CoMgY2C [P4/mmm] was studied in r2SCAN, where its B0 equals 85 GPa.

Within r2SCAN+U, NiMn2Fe3(PO4)6 [P1] is found to have a B0 of 115 GPa.

TaSiSe [P4/nmm] was studied in r2SCAN+rVV10, where its B0 equals 68 GPa.

Within r2SCAN, CoNi2Sb [P4/mmm] is found to have a B0 of 179 GPa.